{"compound": "zinc blende AlN with Zn on 6.25% of the cation sites and Mo on 2.08% of the cation sites", "system": "stress-free, one quasi-random Al44Zn3MoN48 cell", "method": "DFT-PBEsol", "remark": "not checked against measurements", "lattice parameter a [angstrom]": 4.396}
{"compound": "Σ3 (77-5)/(-1 -1 11)[1-10] asymmetric tilt grain boundary in fcc Rh", "method": "DFT-PBEsol", "remark": "not checked against measurements", "W_sep (work of separation) [J m-2]": 4.20}